First-principles data

Compound & Case & Theory & Remark & Mean static electronic polarizability ⟨α⟩ [Å^3] \\
\hline
gaseous IrHF3 & name: trifluorohydridoiridium & ωB97M-V without VV10//ωB97X-D3(BJ) & not checked against measurements & 5.80 \\
gaseous TaEtCl4 & name: tetrachloro(ethyl)tantalum & ωB97M-V without VV10//ωB97X-D3(BJ) & not checked against measurements & 18.8 \\
gaseous GeH(CF3) & name: hydrido(trifluoromethyl)germanium & ωB97M-V without VV10//ωB97X-D3(BJ) & not checked against measurements & 7.34 \\
gaseous FeH(CO)3 & name: tricarbonylhydridoiron & ωB97M-V without VV10//ωB97X-D3(BJ) & not checked against measurements & 11.6 \\
gaseous InCl(OiPr) & name: chloro(isopropoxo)indium & ωB97M-V without VV10//ωB97X-D3(BJ) & not checked against measurements & 15.1 \\
gaseous FeF(CO)4 & name: tetracarbonylfluoroiron & ωB97M-V without VV10//ωB97X-D3(BJ) & not checked against measurements & 12.9 \\
gaseous BaH & name: barium monohydride & ωB97M-V without VV10//ωB97X-D3(BJ) & not checked against measurements & 37.8 \\
gaseous AsCl2 & name: arsenic dichloride & ωB97M-V without VV10//ωB97X-D3(BJ) & not checked against measurements & 8.91 \\
gaseous GeF(NH2)2 & name: diamidofluorogermanium & ωB97M-V without VV10//ωB97X-D3(BJ) & not checked against measurements & 7.81 \\
gaseous HOCO & name: hydroxyformyl radical & ωB97M-V without VV10//ωB97X-D3(BJ) & not checked against measurements & 3.32 \\
gaseous BCl3(NMe3) & name: trichloro(trimethylamine)boron & ωB97M-V without VV10//ωB97X-D3(BJ) & not checked against measurements & 15.0 \\
gaseous PCl2(OEt) & name: dichloro(ethoxy)phosphine & ωB97M-V without VV10//ωB97X-D3(BJ) & not checked against measurements & 12.5 \\